DFT results

According to HISS, MnAl₃ [Fmmm] (remark: doubtful) has a mean atomic volume of 16.0 Å³ per atom. At the LDA level, CoTeI [C2/m] shows a mean atomic volume of 24.3 Å³ per atom. According to PET-OMAD-S (machine-learned potential), In₂SnGeGa₂Te₆ [Amm2] has a mean atomic volume of 27.3 Å³ per atom. At the r²SCAN+rVV10 level, YHBrI [P3̄m1] shows a mean atomic volume of 24.3 Å³ per atom. At the PET-OMat-S (machine-learned potential) level, Ag16SiGe [C2/m] shows a mean atomic volume of 17.6 Å³ per atom. At the r2SCAN level, Be₂Si₂NAs₃ [C2] shows a mean atomic volume of 15.6 Å³ per atom. According to PBEsol, Mg3CoAu2 [P4/mmm] has a mean atomic volume of 15.9 Å³ per atom. At the PET-OMAD-S (machine-learned potential) level, Hg₂Zn₄SSe₅ [Cm] shows a mean atomic volume of 23.8 Å³ per atom. At the r²SCAN+D4 level, K₄InBr₅ [I4/m] shows a mean atomic volume of 36.2 Å³ per atom. According to r2SCAN, Ba₅SrO₆ [C2/m] has a mean atomic volume of 20.6 Å³ per atom. According to PBEsol, MgAu₈Ga₂ [C2/m] has a mean atomic volume of 16.8 Å³ per atom. At the PET-OMat-S (machine-learned potential) level, GdCo₂B₂C [I4/mmm] shows a mean atomic volume of 10.9 Å³ per atom. At the r2SCAN level, CoPt₂Cu₂ [R3̄m] shows a mean atomic volume of 13.2 Å³ per atom. At the r2SCAN level, InAl₄As₄Sb [R3m] shows a mean atomic volume of 25.2 Å³ per atom. According to HSE06, CuGe2As3 [Cc] has a mean atomic volume of 22.0 Å³ per atom. At the PBEsol level, CuAgBiO₄ [P1̄] shows a mean atomic volume of 12.3 Å³ per atom. At the PET-OMat-S (machine-learned potential) level, BaAgSi [Immm] shows a mean atomic volume of 28.3 Å³ per atom. At the PBEsol level, Cu₂GeSe₂Te [Imm2] shows a mean atomic volume of 22.8 Å³ per atom. At the BEEF-vdW level, TaVCu [Cmmm] shows a mean atomic volume of 14.8 Å³ per atom. At the PBEsol level, Hf₃Ti₃AlIn [Pmm2] shows a mean atomic volume of 18.9 Å³ per atom. At the SevenNet-0 (machine-learned potential) level, tetragonal CsReO₄ [I4₁/amd] shows a mean atomic volume of 23.1 Å³ per atom. At the PBEsol level, Zn₂GeSiAs₄ [I4̄] shows a mean atomic volume of 21.9 Å³ per atom. According to PET-OMat-S (machine-learned potential), Ti₂Nb₄Mo₈AlAg [C2/m] has a mean atomic volume of 16.4 Å³ per atom. According to PBEsol, PbS₂ [Pnnm] has a mean atomic volume of 27.3 Å³ per atom.